Calculated properties

We ran LDA on petedunnite (CaZnSi₂O₆) (space group #15) (remark: doubtful: it includes the strain energy of another functional's geometry) and found that its formation energy is -2.9 eV/atom.

When MgBC (space group #187) is calculated with PBEsol, the formation energy is 0.0 eV/atom.

When TiTaAlC (space group #164) is calculated with PBE, the formation energy is -0.7 eV/atom.

We ran PET-OMat-S (machine-learned potential) on nickel monoarsenide (space group #36) (remark: doubtful) and found that its formation energy is -0.3 eV/atom. When NiAs (hexagonal, P63/mmc) is measured, the formation enthalpy is -72 kJ/mol (298 K).

When HfTiN2 (space group P4/mmm) is calculated with PBE, the formation energy is -1.8 eV/atom.

When Pd₄SeS₇ (space group #146) is calculated with PET-OMAD-S (machine-learned potential), the formation energy is -0.3 eV/atom.

We ran PET-OMat-S (machine-learned potential) on Be6Te5Se (space group Cm) and found that its formation energy is -0.4 eV/atom.

We ran r²SCAN on LaScTa₂O₈ (space group #8) (remark: doubtful: it includes the strain energy of another functional's geometry) and found that its formation energy is -3.4 eV/atom.

When Al2Ga2MgZnO8 (space group Imm2) is calculated with PBEsol, the formation energy is -2.4 eV/atom.

When Ga5As3Sb2 (space group Cm) is calculated with PBE, the formation energy is -0.3 eV/atom.

When Mg2Zn3O5 (space group I-4m2) is calculated with PBEsol, the formation energy is -2.0 eV/atom.

When Hf₂ZrTi₂N₅ (space group #12) is calculated with PBE (remark: doubtful: it includes the strain energy of another functional's geometry), the formation energy is -1.9 eV/atom.

When Mn2AlB2 MAB phase (space group Cmmm) is calculated with PET-OMat-S (machine-learned potential), the formation energy is -0.5 eV/atom.

When SrPbRu2O6 (space group I-42m) is calculated with PBEsol, the formation energy is -1.4 eV/atom.

When a sheet of PdTiMoS6 (space group Cm) (1 layer) is calculated with PBE+D3(BJ), the formation energy is -0.7 eV/atom.

We ran PET-OMat-S+D3(BJ) (machine-learned potential) on CdZnAsPS₆ (space group #1) and found that its formation energy is -0.4 eV/atom.

When AgO₄I (space group #121) is calculated with PBEsol (remark: doubtful), the formation energy is -0.1 eV/atom.

We ran LDA on CSi5 (space group C2/m) and found that its formation energy is 0.2 eV/atom.

We ran PBE+D3(BJ) on BiSbSe₃ (space group #160) and found that its formation energy is -0.3 eV/atom.

When ZrSnN2Cl2 (space group C2/m) is calculated with LAK (remark: doubtful: it includes the strain energy of another functional's geometry), the formation energy is -1.2 eV/atom.

When Pb₂ZrNbO₆ (space group #225) is calculated with LDA (remark: doubtful: it includes the strain energy of another functional's geometry), the formation energy is -2.5 eV/atom.

We ran MACE-MPA-0 (machine-learned potential) on MgCd₂ZnS₂O₂ (space group #38) and found that its formation energy is -1.3 eV/atom.

When a two-dimensional (2D) nanosheet of GeSb₂Se₄ (space group #160) (1 monolayer) is calculated with rev-vdW-DF2, the formation energy is -0.2 eV/atom.

We ran PBE+D3(BJ) on a two-dimensional (2D) nanosheet of 2H-niobium(IV) sulfide (1 monolayer) and found that its formation energy is -1.1 eV/atom.

We ran MS2 on TaPbSeS (space group #157) (remark: doubtful: it includes the strain energy of another functional's geometry) and found that its formation energy is -0.8 eV/atom.

When Ge₄STe₃ (space group #6) is calculated with r2SCAN+rVV10, the formation energy is -0.1 eV/atom.

When MgMnMo₂N₄ (space group #164) is calculated with SevenNet-0 (machine-learned potential), the formation energy is -0.6 eV/atom.

We ran PBE on Fe₆AsP₂ (space group #174) and found that its formation energy is -0.4 eV/atom.

When HfNbC₂ (space group #187) is calculated with PET-MAD-S 1.6 (machine-learned potential), the formation energy is -0.8 eV/atom.

When Cs₂TeSeO₈ (space group #119) is calculated with PBE (remark: doubtful: it includes the strain energy of another functional's geometry), the formation energy is -0.7 eV/atom.

When MoSiC₂ (space group #186) is calculated with LDA (remark: doubtful: it includes the strain energy of another functional's geometry), the formation energy is 0.3 eV/atom.

We ran PBE+D3(BJ) on La₄S₅O (space group #8) (remark: doubtful: it includes the strain energy of another functional's geometry) and found that its formation energy is -2.5 eV/atom.